Simulation summary

double perovskite InO6SbSr2 (T/K = 300) was studied in r2SCAN, where its frequency below which phonons contribute 50% of κL in 100 nm grains equals 76 cm-1 and its frequency below which phonons contribute 90% of κL in 100 nm grains equals 369 cm-1.
Within r²SCAN + spin-orbit coupling, CB electrons in Ag3Ge3P6Sn2 (I-43m, No. 217) (remark: The undoped crystal's own electrons and holes change the coefficient by 10 μV/K or more up to 10¹⁸ per cm³ at 300 K, up to 10¹⁹ at 600 K and up to 10²⁰ at 900 K, and the second set's often at heavier doping and lower temperature too. Those values hang on the gap, and on giving electrons and holes the same relaxation time. r2SCAN usually makes a gap too narrow. HSE06 gives these bands a gap of 0.49 eV) is found to have a 300 K Seebeck coefficient when doped to 1e+18 carriers per cubic centimeter of -442 μV K⁻¹, a 300 K Seebeck coefficient when doped to 1e+19 carriers per cubic centimeter of -260 μV K⁻¹, a 300 K Seebeck coefficient when doped to 1e+20 carriers per cubic centimeter of -102 μV K⁻¹ and a 300 K Seebeck coefficient when doped to 1e+21 carriers per cubic centimeter of -40 μV K⁻¹.
Be2CuGaS4 (I-42m, No. 121) was studied in r2SCAN, where its average on-site force constant of Cu equals 84 N/m, its average on-site force constant of Be equals 122 N/m, its average on-site force constant of Ga equals 200 N/m and its average on-site force constant of S equals 183 N/m.
Within r2SCAN, AgCuIn2S4 (I-4) is found to have a maximum phonon frequency of 340 cm-1, an ωLO,max at Γ of 340 cm-1, a first moment of the normalized phonon density of states of 180 cm-1, a Debye temperature θD from the average phonon frequency of 345 K, a max. phononic bandgap width of 69 cm-1 and a ZPE of 33.5 meV per atom.